DFT results

BN on SiH / r2SCAN+rVV10 with HSE06 band edges / conduction band lineup (BN measured from SiH) 1.61 eV
vertical CaFI/MoSSe heterostructure of monolayers / r2SCAN+rVV10 with HSE06 band edges / conduction band lineup (CaFI measured from MoSSe) 1.84 eV
vertical Mo0.75W0.25Se2/HfSSe heterostructure of monolayers / r2SCAN+rVV10 with HSE06 band edges / conduction band lineup (Mo0.75W0.25Se2 measured from HfSSe) 1.00 eV
WTe2 on Mo0.5W0.5S2 / r2SCAN+rVV10 with HSE06 band edges / conduction band lineup (WTe2 measured from Mo0.5W0.5S2) 0.367 eV